Calculated properties

crystal  symmetry  functional  result
RbHg2ZnF8  P-1, triclinic  r2SCAN meta-GGA  volume 16 Å³ per atom
Li4CoPtO6  C2, monoclinic  r2SCAN+U  mean electron mass 1.70 electron masses
Y2GaSi2  Immm  r2SCAN meta-GGA  bulk modulus 85 GPa
Ba2Sr4Sb3F2  I4/mmm, tetragonal  r2SCAN+rVV10  mean interband ε2 from 800 to 2500 nm 3.3
CaIr5Zn7  Imm2, orthorhombic  r2SCAN meta-GGA  colour CIELAB (L*) 80; colour CIELAB (a*) -2; colour CIELAB (b*) 5; colour CIELAB (C*) 5
LaRh2GaP  P4/nmm, tetragonal  r2SCAN meta-GGA  interband ε2 (3 eV) 14; interband ε2 (5 eV) 8.4
Y2RuCu  P4/mmm, tetragonal  r2SCAN meta-GGA  unscreened plasma energy of free electrons 5.04 eV; least unscreened plasma energy over polarisations 4.68 eV; lowest plasmon 11.82 eV; plasmonic quality −ε1/ε2 at 633 nm 0.12; sunlight absorbed by an opaque piece 42 %; daylight through a 10 nm film 26 %
Sc3MoC3  Cmcm  r2SCAN meta-GGA  field gradient Vzz (Mo) -26.6 ×10²¹ V/m²; field gradient's asymmetry (Mo) 0.71; quadrupole coupling size (Mo) 14.2 MHz; highest NQR line (Mo) 3.93 MHz
ScCoC2  Amm2  r2SCAN meta-GGA  shear modulus 104 GPa; Young's modulus 264 GPa; Poisson ratio 0.27; density 5.10 g/cm³; hydrostatic bulk modulus 175 GPa; universal anisotropy index 0.76
Rh6Ge2Si  P-62m  r2SCAN meta-GGA  absorption of a small sphere in water (400 to 700 nm) 17 μm²/μm³; absorption of a small sphere in water (700 to 1350 nm) 3.7 μm²/μm³
FrTl4Cl5  Immm, orthorhombic  r2SCAN+rVV10  mean electron mass 0.50 electron masses
CsRbB2Br8  P-3, trigonal  r2SCAN+rVV10  mean Bader basin volume (Cs) 39.8 Å³; mean Bader basin volume (Rb) 30.3 Å³; mean Bader basin volume (B) 4.4 Å³; mean Bader basin volume (Br) 38.0 Å³